First-principles data

We ran r2SCAN on Be4CuV (F-43m) and found that its mass density is 4.31 g cm⁻³, its cohesive energy Ec is 4.00 eV atom⁻¹ and its N(EF) is 0.319 per eV per atom.